compound  symmetry  case  functional  remark  result
wurtzite AlN  P63mc  Be on Al's site next to Li on Al's site, charge -1, spin 1, about C1 symmetry  DD-PBE0 on HSE06 geometries  -  integrated spin density summed over all Al sites 0.01 electrons; integrated spin density summed over all Be sites -0.01 electrons; integrated spin density summed over all Li sites 0.07 electrons; integrated spin density summed over all N sites 1.92 electrons
θ-Al2O3  C2/m  O-site vacancy next to interstitial H, net charge 0, electron spin 1/2, host O site with 3 bonds to Al averaging 1.79 Å, symmetry close to Cs  DD-PBE0 on HSE06 geometries  this charge is never the stable one  integrated spin density summed over all Al sites 0.56 electrons; integrated spin density summed over all H sites 0.19 electrons; integrated spin density summed over all O sites 0.25 electrons